{"formula": "V3C2", "sg": "R-3m", "xc": "r²SCAN", "magnetization M [μB/atom]": 0.00}